Calculated properties

binary-encounter-Bethe (BEB) theory on Hartree-Fock orbitals with an ωB97M-V threshold gives gaseous RuH(hfac)(CO)2 (name: dicarbonyl(hexafluoroacetylacetonato)hydridoruthenium) (remark: not checked against measurements) a ⟨σ<sub>ion</sub> v⟩ for Maxwellian electrons at kT_e = 2 eV of 2.4e-16 m³/s, a ⟨σ<sub>ion</sub> v⟩ for Maxwellian electrons at kT_e = 3 eV of 2.2e-15 m³/s, a ⟨σ<sub>ion</sub> v⟩ for Maxwellian electrons at kT_e = 5 eV of 1.7e-14 m³/s and a ⟨σ<sub>ion</sub> v⟩ for Maxwellian electrons at kT_e = 10 eV of 1.1e-13 m³/s.